Computed values

Zr$_2$AgGe$_2$ in P4/mbm, tetragonal
functional: DFT-r2SCAN
permittivity at 633 nm (ε1): 9.6
permittivity at 633 nm (ε2): 18

CaNi$_2$Si$_3$ in C2/m, monoclinic
functional: DFT-r2SCAN
permittivity at 633 nm (ε1): 1.0
permittivity at 633 nm (ε2): 17

ScMgAg$_3$ in Cmcm, orthorhombic
functional: DFT-r2SCAN
permittivity at 633 nm (ε1): -5.8
permittivity at 633 nm (ε2): 12

Mg$_3$Ag$_2$Al$_4$ in C2/m, monoclinic
functional: DFT-r2SCAN
permittivity at 633 nm (ε1): -20
permittivity at 633 nm (ε2): 23

LaPt$_3$Ge in Cmcm, orthorhombic
functional: DFT-r2SCAN
permittivity at 633 nm (ε1): 0.76
permittivity at 633 nm (ε2): 18

YCoZn4 in F-43m
functional: DFT-r2SCAN
permittivity at 633 nm (ε1): 4.6
permittivity at 633 nm (ε2): 31

Nb$_4$Ru$_5$In in P4/mmm, tetragonal
functional: DFT-r2SCAN
permittivity at 633 nm (ε1): 18
permittivity at 633 nm (ε2): 29

Y$_4$PTe$_3$ in I4/mmm, tetragonal
functional: r²SCAN+rVV10
permittivity at 633 nm (ε1): 0.35
permittivity at 633 nm (ε2): 2.6

Y$_2$CuIn$_3$ in P3m1, trigonal
functional: DFT-r2SCAN
permittivity at 633 nm (ε1): 2.0
permittivity at 633 nm (ε2): 28

Sc$_3$S$_4$ in Cmmm, orthorhombic
functional: DFT-r2SCAN
permittivity at 633 nm (ε1): 4.1
permittivity at 633 nm (ε2): 0.73

SrYIn in I4/mmm
functional: DFT-r2SCAN
permittivity at 633 nm (ε1): -4.7
permittivity at 633 nm (ε2): 23

CaMg$_2$Ga$_2$ in I4/mmm, tetragonal
functional: DFT-r2SCAN
permittivity at 633 nm (ε1): -15
permittivity at 633 nm (ε2): 18

perovskite-type TbRh3B
functional: DFT-r2SCAN
permittivity at 633 nm (ε1): 14
permittivity at 633 nm (ε2): 28

RhAuGa$_4$ in Imma, orthorhombic
functional: DFT-r2SCAN
permittivity at 633 nm (ε1): -11
permittivity at 633 nm (ε2): 10

Sc$_3$GaTe$_2$ in C2/m, monoclinic
functional: DFT-r2SCAN
permittivity at 633 nm (ε1): 4.7
permittivity at 633 nm (ε2): 11

La2Ni4AlSi3 in P-4m2
functional: DFT-r2SCAN
permittivity at 633 nm (ε1): 0.04
permittivity at 633 nm (ε2): 14

Mg3ZrRh2 in Amm2
functional: DFT-r2SCAN
permittivity at 633 nm (ε1): 0.42
permittivity at 633 nm (ε2): 19

AgAu$_2$Te$_4$ in I4$_1$/a, tetragonal
functional: r²SCAN+rVV10
permittivity at 633 nm (ε1): 3.0
permittivity at 633 nm (ε2): 21

Y$_8$Ge$_3$CTe$_4$ in R$\bar{3}$m, rhombohedral
functional: r²SCAN+rVV10
permittivity at 633 nm (ε1): 6.6
permittivity at 633 nm (ε2): 11

Mg$_5$ZrAu$_6$ in Immm, orthorhombic
functional: DFT-r2SCAN
permittivity at 633 nm (ε1): -18
permittivity at 633 nm (ε2): 18

NiCu4 in R-3m
functional: DFT-r2SCAN
permittivity at 633 nm (ε1): -12
permittivity at 633 nm (ε2): 14

Y$_2$CuZn$_5$ in Cmcm, orthorhombic
functional: DFT-r2SCAN
permittivity at 633 nm (ε1): -12
permittivity at 633 nm (ε2): 12

Mg$_2$Ga$_2$Sn in P4/mbm, tetragonal
functional: DFT-r2SCAN
permittivity at 633 nm (ε1): -36
permittivity at 633 nm (ε2): 15

Ta6RhSb in Pm-3
functional: DFT-r2SCAN
permittivity at 633 nm (ε1): -6.3
permittivity at 633 nm (ε2): 42